TiNb4In (Cmmm) was studied in r2SCAN, where its ρλ along the worst axis equals 20.7 ×10⁻¹⁶ Ω m².
Within r2SCAN, La2MgAu3Ge4 (P-4m2) is found to have a ρλ along the worst axis of 44.3 ×10⁻¹⁶ Ω m².